Calculated properties

Y$_3$LaSr$_3$O$_9$ (R3) | DFT-PBEsol | Voigt–Reuss–Hill shear modulus 31.19 GPa | Hill-averaged Young's modulus 85.72 GPa | elastic stiffness c11 180.7 GPa | elastic stiffness c12 93.62 GPa | elastic stiffness c13 66.68 GPa
Mo$_2$NbC$_2$ (R$\bar{3}$m) | PET-OMAD-S (machine-learned potential) | Voigt–Reuss–Hill shear modulus 63.22 GPa | Hill-averaged Young's modulus 175.5 GPa | elastic stiffness c11 407.1 GPa | elastic stiffness c12 168.9 GPa | elastic stiffness c13 197.4 GPa | elastic stiffness c33 421.8 GPa
YCdCsF$_6$ (P312) | PET-MAD-S 1.6 (machine-learned potential) | Voigt–Reuss–Hill shear modulus 9.22 GPa | Hill-averaged Young's modulus 24.88 GPa | elastic stiffness c11 52.70 GPa | elastic stiffness c12 35.83 GPa | elastic stiffness c13 18.00 GPa | elastic stiffness c33 26.20 GPa
TiZr$_2$TaN$_4$ (Pmm2) | PET-OMat-S (machine-learned potential) | Voigt–Reuss–Hill shear modulus 120.8 GPa | Hill-averaged Young's modulus 314.8 GPa | Poisson's ratio (Voigt–Reuss–Hill average) 0.303 | polycrystalline longitudinal sound velocity 7.018 km s⁻¹ | v$_t$ (polycrystal) 3.730 km s⁻¹ | θ$_D$ from the mean sound velocity 555.1 K
Cd4S3Te (Pmn21) | PET-OMat-S (machine-learned potential) | Voigt–Reuss–Hill shear modulus 16.09 GPa | Hill-averaged Young's modulus 43.40 GPa | highest zone-center phonon frequency of the computed cell 268.1 cm⁻¹ | Poisson's ratio (Voigt–Reuss–Hill average) 0.348 | polycrystalline longitudinal sound velocity 3.750 km s⁻¹ | v$_t$ (polycrystal) 1.810 km s⁻¹
Sr$_2$ZnNBi (P2$_1$/m) | DFT-PBEsol | Voigt–Reuss–Hill shear modulus 28.41 GPa | Hill-averaged Young's modulus 70.63 GPa | Poisson's ratio (Voigt–Reuss–Hill average) 0.243 | polycrystalline longitudinal sound velocity 3.696 km s⁻¹ | v$_t$ (polycrystal) 2.153 km s⁻¹ | θ$_D$ from the mean sound velocity 242.8 K
ordered MgS$_{0.25}$Se$_{0.5}$Te$_{0.25}$ (Pmm2) | MACE-MPA-0+D3(BJ) (machine-learned potential) | Voigt–Reuss–Hill shear modulus 15.87 GPa | Hill-averaged Young's modulus 43.08 GPa | Poisson's ratio (Voigt–Reuss–Hill average) 0.357 | polycrystalline longitudinal sound velocity 4.709 km s⁻¹ | v$_t$ (polycrystal) 2.220 km s⁻¹ | θ$_D$ from the mean sound velocity 248.8 K
Nb$_2$HfSi$_6$ (C222) | PET-OMat-S (machine-learned potential) | Voigt–Reuss–Hill shear modulus 115.8 GPa | Hill-averaged Young's modulus 280.0 GPa | Poisson's ratio (Voigt–Reuss–Hill average) 0.209 | polycrystalline longitudinal sound velocity 6.982 km s⁻¹ | v$_t$ (polycrystal) 4.234 km s⁻¹ | θ$_D$ from the mean sound velocity 562.1 K
Ti$_3$GeTe$_8$ (P2) | MACE-MPA-0 (machine-learned potential) | Voigt–Reuss–Hill shear modulus 20.07 GPa | Hill-averaged Young's modulus 52.49 GPa | highest zone-center phonon frequency of the computed cell 194.5 cm⁻¹ | Poisson's ratio (Voigt–Reuss–Hill average) 0.308 | polycrystalline longitudinal sound velocity 3.431 km s⁻¹ | v$_t$ (polycrystal) 1.809 km s⁻¹
GaBeB (F$\bar{4}$3m) | DFT-HSE06 | Voigt–Reuss–Hill shear modulus 125.0 GPa | Hill-averaged Young's modulus 292.9 GPa | elastic stiffness c11 363.1 GPa | elastic stiffness c12 41.48 GPa | elastic stiffness c44 105.5 GPa | Poisson's ratio (Voigt–Reuss–Hill average) 0.172
GaSc$_3$O (Pmmm) | SevenNet-l3i5 (machine-learned potential) | Voigt–Reuss–Hill shear modulus 30.77 GPa | Hill-averaged Young's modulus 82.43 GPa | relative energy vs. the Pm$\bar{3}$m polymorph 195.2 meV per atom | Poisson's ratio (Voigt–Reuss–Hill average) 0.340 | polycrystalline longitudinal sound velocity 5.426 km s⁻¹ | v$_t$ (polycrystal) 2.674 km s⁻¹
Ba$_2$HFCl$_2$ (P$\bar{4}$m2) | optB88-vdW | Voigt–Reuss–Hill shear modulus 20.30 GPa | Hill-averaged Young's modulus 52.90 GPa | elastic stiffness c11 75.12 GPa | elastic stiffness c12 26.59 GPa | elastic stiffness c13 34.21 GPa